DFT results

Task: estimate the GGA-PBEsol result for a (110)-oriented tetragonal La₂H₅ surface (I4₁/amd) (9.7 Å thick layer).
Answer: WF 1.79 eV

Task: estimate the DFT-LDA result for Sn4Si4C5Ge3 (P1) (remark: doubtful).
Answer: average DOS within approximately ±0.4 eV of the Fermi level 0.111 states/eV per atom

Task: estimate the GGA-PBEsol result for a (100)-oriented monoclinic MnFe₂Ni₃ surface (C2/m) (7.4 Å thick layer).
Answer: average DOS within approximately ±0.2 eV of the Fermi level 1.424 states/eV per atom, electron spin polarization in an energy window around E_F -19.59 % and maximum spin magnetic moment on a single atom 2.746 μB

Task: estimate the r²SCAN result for a (001) film of LaRuIn₄ (~15 Å thick, indexed on the ordered crystal's axes).
Answer: theoretical band gap 0.00 eV

Task: estimate the r²SCAN result for trigonal InGaAsSb (P3m1).
Answer: theoretical direct gap E_g,dir 0.159 eV

Q: What does HISS give for Mg substituting for Si in Ni3Si (Pm-3m) (1 in 8)?
A: The average DOS within approximately ±0.4 eV of the Fermi level is 0.508 states/eV per atom.

Q: What does optB88-vdW give for triclinic AlIn₃Ga₆P₁₀ (P1)?
A: The effective mass of electrons is 0.09 m0.

Task: estimate the TASK result for a (11-20) film of RbScS₂ (≈10-Å-thick layer).
Answer: E_vac − E_VBM 4.25 eV